Simulation summary

With r²SCAN, we obtain for Sr2Au3InAl4 in P-4m2 a formation energy of -0.62 eV/atom.
With r²SCAN, we obtain for Mn5V3 in Cmmm, no. 65 a formation energy of -0.17 eV/atom.
Calculations on CuRh2Hf3 in P4/mmm, no. 123 with r²SCAN yield a formation energy of -0.64 eV/atom.
Calculations on RhZr6Te2 in P-62m, no. 189 with r²SCAN yield a formation energy of -0.73 eV/atom.
Calculations on GaMn3Nb2 in C2, no. 5 with r²SCAN yield a formation energy of -0.18 eV/atom.
With r²SCAN, we obtain for GaHfCu2 in P63/mmc, no. 194 a formation energy of -0.32 eV/atom.
Calculations on In2AgIr2Mg5 in P4/mbm, no. 127 with r²SCAN yield a formation energy of -0.24 eV/atom.
With r2SCAN+rVV10, we obtain for Bi5Pd2 in C2/c, no. 15 a formation energy of -0.11 eV/atom.
With r²SCAN, we obtain for Sr2Ni3CuSi2 in P3m1 a formation energy of -0.46 eV/atom.
Calculations on alpha-Co2P2O7 in P21/c with r2SCAN+U yield a formation energy of -2.13 eV/atom.
With r²SCAN, we obtain for YScZn4 in F-43m a formation energy of -0.38 eV/atom.
With r²SCAN, we obtain for La2TaIr3 in R-3m a formation energy of -0.76 eV/atom.